According to r2SCAN+rVV10, HfTaS₂Se₂ (C2/m) ((100) plane strained biaxially by -2.25%) has a density of states within about 0.2 eV of the Fermi level of 0.313 states/eV per atom.
According to DFT (r2SCAN), silver(I) telluride (Cmcm) (remark: doubtful) has an electron effective mass of 0.24 electron masses. In experiments on Ag2Te (β, Fm-3m), the electron mass is 0.11 m_e.
At the DFT (LDA) level, Y₅Zn₃ (P6₃/mcm) shows a density of states within about 0.4 eV of the Fermi level of 1.446 states/eV per atom.
At the TASK level, vanadium(II) selenide (P6₃/mmc) (biaxially strained by +2% in the (0001) plane, cell otherwise fixed) (remark: not the ground state) shows a calculated band gap of 0.00 eV.
According to HSE06+D3(BJ), MnIrO₄ (P2₁) (in the MnCoO₄ lattice) (remark: doubtful) has a largest spin moment on one atom of 3.070 μB.
According to DFT (r2SCAN), Ta₇V (Pmmm) (biaxially strained by +1.6% in the (100) plane, cell otherwise fixed) (remark: doubtful) has an energy relative to the unstrained cell of 11.89 meV/atom.
According to DFT-PBEsol, ZnAlSbSe (R3m) has a shear modulus (Hill average) of 27.53 GPa, a Young's modulus (Hill average) of 70.76 GPa, an elastic constant C11 of 94.40 GPa, an elastic constant C12 of 35.03 GPa, an elastic constant C13 of 31.75 GPa and an elastic constant C33 of 108.2 GPa.
At the DFT-PBEsol level, Ag₄SnSb (P4mm) (remark: without LO-TO splitting) shows a highest zone-center phonon of 150 cm⁻¹.
At the BEEF-vdW level, Nb₆FePd (Pm3̄) shows a formation energy of -0.05 eV per atom.
According to mTASK, Y4Ag3Cd (P4/mmm) has a density of states within about 0.2 eV of the Fermi level of 0.510 states/eV per atom.
According to MACE-MPA-0 (machine-learned potential), La₆Sb₃PSe₂ (C2/m) (in the La₆As₃PSe₂ lattice) has a shear modulus (Hill average) of 39.01 GPa, a Young's modulus (Hill average) of 101.3 GPa, a Poisson's ratio (Hill average) of 0.298, a longitudinal speed of sound in a polycrystal of 4.520 km/s, a transverse speed of sound in a polycrystal of 2.424 km/s and an elastic Debye temperature of 262.5 K.
At the PBEsol+SOC level, Fe6SiGe (P4/mmm) (spins alternating (100) planes) shows a magnetic moment of 0.12 μB per atom.